First-principles data

With r²SCAN+rVV10, we obtain for amorphous La-Ti-Nb-Ge-O (cation ratio La:Ti:Nb:Ge = 47:20:17:16) (remark: a learned potential made the glass) a density of 5.226 g/cm³, an elastic modulus of 79.0 GPa, a mean cation coordination number of 6.06, an average bond length d<sub>avg</sub> of 2.243 Å and a formation energy per atom (E<sub>form</sub>) of -3.24 eV per atom. Calculations on amorphous Al-Y-Hf-Si-O (cation ratio Al:Y:Hf:Si = 44:23:19:14) with r²SCAN with HSE06's shift (remark: a learned potential made the glass) yield a calculated optical band gap E<sub>g</sub> from the Tauc plot of 5.99 eV and a n at 633 nm of 1.802.